| Formula | Space group | System | Theory | Remark | Smallest-magnitude principal value of the ⁶⁹Ga hyperfine tensor [MHz] | Middle principal value of A(⁶⁹Ga) by magnitude [MHz] | ⁶⁹Ga principal hyperfine coupling constant (largest in magnitude) [MHz] |
|---|---|---|---|---|---|---|---|
| beta-Ga2O3 | C2/m | N on O's site next to interstitial H, charge +1, spin 1/2, on the O site with 3 Ga at a mean 1.87 Å, about C1 symmetry, nucleus: Ga with 5 O at 1.95 to 2.11 Å and 1 N at 1.96 Å, 1.96 Å from the atom with the most spin | DFT-HSE06 | this charge is never the stable one; the isotropic part lacks core polarization | -102 | -107 | -109 |
| wurtzite GaN | P63mc | interstitial W, charge +3, spin 1/2, about Cs symmetry, nucleus: Ga with 4 N at 1.88 to 2.10 Å and 1 Ga at 2.49 Å, 3.75 Å from the atom with the most spin, mean of 2 alike | DFT-HSE06 | the isotropic part lacks core polarization | 25.4 | 25.9 | 29.9 |
| GaAs (gallium(III) arsenide) | - | defect pair of the As vacancy and the Ga vacancy, charge +1, spin 1/2, about Cs symmetry, nucleus: Ga with 4 As at 2.45 to 2.47 Å, 2.45 Å from the atom with the most spin | DFT-HSE06 | sensitive to the k-mesh; the isotropic part lacks core polarization | -47.4 | -54.3 | -58.1 |
| InGaZnO4 (IGZO) | No. 10 | defect pair of a substitutional Sn impurity at the Ga site and the Zn vacancy, Ga and Zn ordered in rows, charge 0, spin 1/2, about C1 symmetry, nucleus: Ga with 5 O at 1.86 to 2.18 Å, 4.46 Å from the atom with the most spin | DFT-HSE06 | this charge is never the stable one; the isotropic part lacks core polarization | -5.42 | -6.44 | -6.66 |